Nb3BiO9 (No. 7), (010)-oriented surface / DFT (r2SCAN) / ionization energy 7.51 eV
Zn2GeSiAs4 (No. 121), (102)-oriented surface / r2SCAN+rVV10 / ionization energy 5.14 eV
SnSi (No. 186), (10-10)-oriented surface / DFT (r2SCAN) / ionization energy 4.59 eV
Be2Zn3S5 (No. 4), (10-1)-oriented surface / DFT (r2SCAN) / ionization energy 6.65 eV
CdAg2GeS4 (No. 121), (001)-oriented surface / DFT (r2SCAN) / ionization energy 5.37 eV
NbCsO2F2 (No. 7), (010)-oriented surface / DFT-PBEsol / ionization energy 4.27 eV
As2S3 (No. 5), (100)-oriented surface / r2SCAN+rVV10 / ionization energy 6.03 eV
CaPt3O7 (R-3), (0001) surface / DFT (r2SCAN) / ionization energy 6.40 eV
HgZnI4 (I41cd), (100) surface / DFT (r2SCAN) / ionization energy 6.26 eV
Cd4SiAs4 (No. 4), (101)-oriented surface / r2SCAN+rVV10 / ionization energy 4.84 eV
MoLi2SiN4 (No. 82), (110)-oriented surface / DFT (r2SCAN) / ionization energy 6.41 eV
CrCoMgS4 (No. 74), (110)-oriented surface / DFT (r2SCAN) / ionization energy 5.50 eV
Pt2CuO3 (No. 66), (311)-oriented surface / r2SCAN+rVV10 / ionization energy 5.59 eV
Mg4B6O12S (No. 217), (110)-oriented surface / DFT (r2SCAN) / ionization energy 6.51 eV
BaBi2O6 (P-31m), (0001) surface / r2SCAN+rVV10 / ionization energy 5.20 eV
zincblende AlN, (110)-oriented surface / DFT (r2SCAN) / ionization energy 5.81 eV [experimental value: AlN (P63mc): ionisation energy = 9.5 eV (air-exposed epitaxial film, unchanged after sputter and anneal, synchrotron ARUPS)]
MgSi(BO3)2 (R-3), (10-14) surface / DFT (r2SCAN) / ionization energy 7.56 eV
BeCaO2 (No. 152), (01-12)-oriented surface / DFT (r2SCAN) / ionization energy 5.37 eV
TaBi3Ba3O12 (No. 166), (10-10)-oriented surface / DFT (r2SCAN) / ionization energy 4.53 eV
beta-GaSe, (0001)-oriented surface / r2SCAN+rVV10 / ionization energy 5.70 eV [experimental value: GaSe (phase not stated): ionisation energy = 5.4 eV]
Zn3Te2S (Cmc21), (100) surface / DFT (r2SCAN) / ionization energy 5.76 eV
Bi2CaO4 (No. 12), (100)-oriented surface / DFT (r2SCAN) / ionization energy 4.76 eV
TiSnF6 (Cc), (010) surface / DFT (r2SCAN) / ionization energy 8.46 eV
HfTeO5 (No. 15), (11-2)-oriented surface / DFT (r2SCAN) / ionization energy 7.22 eV